When MoRe3Al2 (P4mm) is calculated with r²SCAN, the mass per unit volume is 13.54 g cm⁻³, the formation energy with respect to competing phases is 25 meV per atom, the cohesion energy is 6.18 eV per atom and the density of states at the Fermi level is 0.39 per eV per atom.
We ran r²SCAN on ScMg5 (P-3m1) and found that its mass per unit volume is 2.03 g cm⁻³, its formation energy with respect to competing phases is 16 meV per atom, its cohesion energy is 2.10 eV per atom and its density of states at the Fermi level is 0.67 per eV per atom.
We ran r²SCAN on the lithium strontium bromide Li₂SrBr₄ (C2/m, no. 12) and found that its mass per unit volume is 3.44 g cm⁻³ and its cohesion energy is 3.45 eV per atom.
We ran r2SCAN+rVV10 on SbSe₂ (C2/m, no. 12) and found that its mass per unit volume is 5.25 g cm⁻³, its formation energy with respect to competing phases is 24 meV per atom and its cohesion energy is 2.93 eV per atom.